When HfAu<sub>3</sub> (#59) (DFT-r2SCAN optimised structure, a<sub>0</sub> < c<sub>0</sub> < b<sub>0</sub>) is calculated with r²SCAN with spin–orbit coupling, the ballistic conductance per area (across the (111) plane) is 0.486 ×10¹⁵ S/m².

When gaseous Bi(vinyl)2⁺ (cation of: divinylbismuth) is calculated with ωB97M-V//ωB97X-D3(BJ), the ground-state spin multiplicity is 1.

We ran r²SCAN+rVV10 on dichlorobis(cyclopentadienyl)hafnium adsorbed on a full inhibitor layer of (dimethylamino)trimethylsilane (bound by SiMe3(NMe2) + H* → SiC3H9* + C2H7N; 2.8 per nm²) on amorphous SiO2 with 4.1 OH per nm² (1.45 nm² cell) (remark: not checked against measurements; one patch of a glass that a learned potential made; the slab has a lower form) and found that its molecular adsorption energy (negative if bound) is -0.63 eV.

We ran ωB97M-V//ωB97X-D3(BJ) on the gas-phase dissociation Ru(Me-amd)2⁺ → Ru(Me-amd) + Me-amd⁺ (rearranged) (Me-amd: N,N'-dimethylacetamidinato) (remark: not checked against measurements; a ground state's spin is unsure) and found that its dissociation energy at 0 K is 6.39 eV.

When N incorporated on the O sublattice complexed with C incorporated on the O sublattice (N<sub>O</sub>–C<sub>O</sub>) in corundum (Al<sub>2</sub>O<sub>3</sub>) (charge +1, spin 1, about C1 symmetry, nucleus: Al with 4 O at 1.75 to 2.18 Å, 1 N at 1.90 Å and 1 C at 2.02 Å, 2.02 Å from the atom with the most spin) is calculated with hybrid DFT (HSE06) (remark: the ground state is unsure), the net spin on the atom (in its Voronoi cell) is 0.061 electrons, the net s spin on the atom (in its PAW sphere) is -0.004 electrons, the net p spin on the atom (in its PAW sphere) is 0.015 electrons and the net d spin on the atom (in its PAW sphere) is 0.024 electrons.

When S at the Σ3 (112) coherent twin (symmetric tilt about [1-10]) in bcc Mo (solute in place of Mo, solute density per area 1.37 nm⁻²) is calculated with DFT (r2SCAN), the shortest S-Mo distance is 2.53 Å, the Bader charge of the S solute is -1.09 e and the expansion normal to the boundary, relative to the clean one is -0.05 Å.

When a hydroxyl's O at interstitial H (charge -1; with two electrons trapped on metals) in non-crystalline In–Ga–Zn oxide with [In]:[Ga]:[Zn] = 2:2:1 is calculated with r²SCAN ΔSCF (remark: a learned potential made the glass; without the cell's charged background, about 0.2 eV higher per unit of positive charge; some sites may ionize in a larger cell; some sites aren't minima in HSE06; some sites include a lasting rearrangement of the glass; most sites are probably less stable than at charge +1), the core-level O 1s binding-energy shift (relative to its element's mean in the defect-free film, mean over the 6 sites where it's bonded to 3 In) is 0.83 eV, the core-level O 1s binding-energy shift (relative to its element's mean in the defect-free film, mean over the 4 sites where it's bonded to 1 In and 1 Ga) is 1.30 eV and the core-level O 1s binding-energy shift (relative to its element's mean in the defect-free film, mean over the 4 sites where it's bonded to 1 In, 1 Ga and 1 Zn) is 1.25 eV.

We ran optB88-vdW//r²SCAN+rVV10 on the reaction [C2H3O2]* + MoO2(acac)2 → acac* + [C2H3O2]MoO2(acac) (MoO2(acac)2 = bis(acetylacetonato)dioxomolybdenum) at a full inhibitor layer of acetic acid (bound by AcOH + NH2* → C2H3O2* + NH3; 4.3 per nm²), less one molecule per cell, on NH<sub>2</sub>/NH-terminated amorphous Si<sub>3</sub>N<sub>4</sub> (4.3 NH<sub>2</sub>/nm², 4.3 NH/nm²) (slab cell with a surface area of 1.16 nm²) (remark: not checked against measurements; its edge-sharing tetrahedra may be unusually reactive; one patch of a glass that a learned potential made; the slab has a lower form) and found that its reaction energy (from the separated reactants to the separated products) is 0.53 eV.

We ran B2GP-PLYP-D3(BJ)//ωB97X-D3(BJ) on the gas-phase dissociative electron attachment e⁻ + SiMe2(NHtBu) → SiMe(NHtBu) + CH3⁻ (remark: not checked against measurements) and found that its thermochemical threshold energy at 0 K is 2.04 eV.

When a surface Si atom (bonded to 4 Ni and Si, and to O of the adsorbate; 0.2 Å above the adsorbate-free surface's top heavy atom) beside intact adsorbed OH on pristine NiSi(010) in the Pnma setting with b as the smallest lattice parameter (surface coverage 0.89 nm⁻²) is calculated with PBEsol ΔSCF on r²SCAN+rVV10 geometries (remark: its lab check passed, but had no case like this; the thin slab distorts; the surface is metastable, as it has a lower form), the core-level Si 2p3/2 binding energy (from the Fermi level, calibrated to one measured line) is 99.97 eV and the core-level Si 2p3/2 binding-energy shift (relative to the substrate's own line) is 0.20 eV.

We ran LAK on TiNi2Cu (Pmmn) (r2SCAN structure, axes a < c < b) and found that its ballistic conductance per area (across the (001) plane) is 0.440 ×10¹⁵ S/m², its ballistic conductance per area (across the (100) plane) is 0.774 ×10¹⁵ S/m², its ballistic conductance per area (across the (010) plane) is 0.726 ×10¹⁵ S/m², its ballistic conductance per area (across the (110) plane) is 0.703 ×10¹⁵ S/m², its ballistic conductance per area (across the (101) plane) is 0.625 ×10¹⁵ S/m² and its ballistic conductance per area (across the (011) plane) is 0.552 ×10¹⁵ S/m².

We ran r²SCAN with semicore states on a Zn atom (bonded to 4 O at 1.85 to 2.03 Å) in amorphous InGaZnO4 of low density (4.75 g/cm³) (defect-free, quenched sample 7) (remark: such values missed their lab check; a learned potential made the glass) and found that its quadrupole coupling C_Q of ⁶⁷Zn is -30.3 MHz.